DFT results

crystal	case	theory	mean anion travel with respect to the cation sublattice [Å]	mean effective charge of an anion over its switching displacement [e]
polar orthorhombic (Pca21) ZrO₂ with Zn on 3.12% of the cation sites and compensating vacancies on 1.56% of the O sites	uniform cation-plane-crossing switching path through Pbcm (oxygen crosses), (111) film, ε_biax = 0%, one quasirandom Zr₃₁ZnO₆₃ cell	r²SCAN+rVV10	0.711	-2.00
polar orthorhombic (Pca21) HfO2 with Ca on 3.12% of the cation sites and Mo on 3.12% of the cation sites	stress-free, one quasi-random Hf30CaMoO64 cell, uniform polarization reversal with oxygen crossing the cation planes, through Pbcm	r²SCAN+rVV10	0.695	-2.04